Simulation summary

[r2SCAN meta-GGA] TaCo2Al [P4/mmm, #123]: D(E) averaged from about 0.4 eV below to about 0.4 eV above E_F = 0.708 states/eV per atom
[GW (G0W0@PBE)] rock-salt CsBr [Fm-3m]: theoretical E_gap = 6.89 eV [lab value: CsBr (Pm-3m): band gap 7.3 eV]